* isolated slab with 8 metal-atom layers built from bulk non-polar Pbcn Hf0.5Zr0.5O2 in the (011) orientation, indexed on a 4.9 × 5.7 × 5.2 Å cell, Hf and Zr in alternate planes, bare: one-shot HSE06 on r2SCAN+rVV10 orbitals and geometries (remark: this method missed its lab check; the k-mesh can miss a band edge) ionisation energy (from the bulk band edge, face with the higher vacuum level) 8.75 eV, ionisation energy (from the bulk band edge, face with the lower vacuum level) 8.47 eV